Calculated properties

Compound	Space group	Case	Functional	Remark	Result
Ir	Fm-3m, No. 225	Cr_Ir at the 1/2⟨110⟩ edge dislocation, slip vector 1/2⟨110⟩ on (111), line sense along ⟨112⟩, one defect per 9.4 Å of dislocation length	PBEsol	-	bulk value of the shortest Cr bond length 2.67 Å; Löwdin partial charge of Cr in bulk material 0.29 e
non-crystalline In-Zn oxide of metal composition In:Zn = 2:1	-	In atom (with a share of the trapped electrons; neighbours O at 2.03, 2.18, 2.18 and 2.39 Å; nearest metal In at 2.83 Å; 1.65 Å from the defect) at an O vacancy (charge 0; the missing O was bonded to 3 In; nearest metals In at 1.6 Å, In at 2.0 Å, In at 2.3 Å, In at 3.6 Å and In at 3.6 Å)	HSE06 ΔSCF on r²SCAN geometries	not checked against measurements; a learned potential made the glass; it may ionize in a larger cell	ΔBE(In 3d) relative to the In mean in the defect-free film -0.54 eV
OH-terminated amorphous Al2O3 (7.2 OH nm⁻²)	-	reaction PH3 → PH2* + H*, supercell area of 1.11 nm²	optB88-vdW//r²SCAN+rVV10	not checked against measurements; one patch of a glass that a learned potential made; the slab has a lower form	E(adsorbed products) − E(separated reactants), with the surface annealed 1.20 eV
surface reaction PtF6(ads) + H(ads) → PtF5(ads) + HF(ads) on Si-terminated PtSi(011) (lattice parameters b < a < c)	-	-	RPBE//rev-vdW-DF2	this method puts whole depositions too far uphill	reaction energy with each species adsorbed separately -0.13 eV
amorphous TiSi2O6	-	reaction Ti-O + H2O → Ti-OH + H-O of one molecule with one Ti-O bond, at one 2.18 Å bond picked for a low transition state and for a low product, with the attacked Ti bonded to 6 O, and the leaving O to 3 Ti at angles of 92° and 98° to the bond, at the transition state	r²SCAN+rVV10	a learned potential made the glass; other bonds change too	imaginary vibrational frequency with the remaining glass atoms frozen 846 1/cm; leaving-group distance d(Ti–O_lg) at the attacked Ti 3.36 Å; interatomic distance from the attacked Ti center to the O of the reacting molecule 2.16 Å; distance between the O of the molecule and the transferred H 1.17 Å; distance between the leaving-group oxygen and the transferring hydrogen 1.28 Å
reaction Ni(dmap)2* → Ni(dmap)* + dmap* on Ni/Si-terminated NiSi(111)	-	dmap: 1-dimethylamino-2-propoxide	rev-vdW-DF2	this method puts whole depositions too far uphill	reaction energy with each species adsorbed separately -3.31 eV
reaction Cu(hfac)(vtms)* → Cu(hfac)* + vtms* on Al-terminated θ-CuAl2(001) precovered with 5.5 CH3 per nm²	-	1.83 nm² cell, hfac: hexafluoroacetylacetonate, vtms: vinyltrimethylsilane, SiC5H12	RPBE//rev-vdW-DF2	the saddle has no imaginary mode on a rigid slab; the surface itself rearranges; the layer rearranges into a higher form than its reference, and a lower one may exist; further bonds break past the saddle	E_a,app (from the gas-phase reactant) 2.12 eV
OH-terminated α-cristobalite SiO2(101), 4.9 single SiOH/nm²	-	reaction O-H* + SiMe3Cl + H2O → O-SiMe3* + HCl + H2O (first ligand exchange), surface supercell of 1.63 nm²	rev-vdW-DF2//r²SCAN+rVV10	not checked against measurements	energy of co-adsorbing both molecules ahead of reaction (negative when bound) -1.19 eV; reaction energy with both reactants and products at infinite separation -0.21 eV; reaction energy at the most stable site found, from separated reactants to separated products -0.27 eV; product-complex energy relative to the separated reactants (products adsorbed, not yet desorbed) -0.98 eV; E_des (both gaseous products together) 0.77 eV
a-InGaZnO4 (cooling rate 270 K/ps)	-	O atom (bonded to 2 In and 1 Ga; 3.95 Å from the defect) at interstitial H (charge -1; as H on metal; nearest metals Zn at 1.7 Å, In at 1.8 Å, Zn at 2.9 Å, Ga at 3.2 Å and In at 3.4 Å)	r2SCAN	such values missed their lab check; a learned potential made the glass; usually not the lowest form at this charge; includes a lasting rearrangement of the glass	C_Q(¹⁷O) 4.74 MHz; asymmetry η_Q of the quadrupole coupling tensor 0.68
gaseous YCl3(NCMe)	-	NCMe: acetonitrile	PBE0-D3(BJ)	-	μ 10.24 D; energy of the highest-lying occupied molecular orbital -8.25 eV; computed ε_LUMO − ε_HOMO 6.45 eV; E_ZPE 130.4 kJ/mol; standard molar entropy at 298 K 461 J/(mol K); harmonic vibrational frequency of the most intense IR band 364 1/cm
isolated Cu adatom at an Mg-alloyed A-type step edge on Cu(111) (Mg in alternate edge sites)	-	-	r²SCAN+rVV10	this method missed its lab check on metal adatoms; the added element's arrangement is assumed; one such structure, met by chance	ΔE_ads relative to the free atom, after incorporation into or rearrangement of the surface -4.155 eV
reaction Ru(C2H5)Cp(CO)* → Ru(C2H5)(Cp)* + CO* on Ru(10-11)	-	-	rev-vdW-DF2	the barrier may be far too high, as the path may not begin at the reactant's lowest pose; the path may not begin at the reactant's pose	breaking Ru-C bond distance at the TS 2.44 Å; magnitude of the TS imaginary frequency with the slab atoms held fixed 147 1/cm; net Bader charge of the adsorbate at the transition state -0.26 e; ZPE correction to the forward barrier 0.02 eV